Simulation summary

Within r²SCAN+rVV10, Rb2ScNpS4 (P2/m) is found to have a cell volume per atom of 26.3 Å3/atom.
Within r²SCAN, Sc2HfN2 (R-3m) is found to have a L* value of 76, a CIELAB a* of 3, a CIE 1976 b* coordinate of 7 and a C* value in CIELAB color space of 7.